Simulation summary

zincblende gallium antimonide (F-43m, No. 216), point defect Be(Ga), defect charge -1, local symmetry Td by RPBE at r2SCAN's lattice => average Be–Sb bond length (4 bonds of the defect Be, 64-site supercell, single k-point) 2.457 Å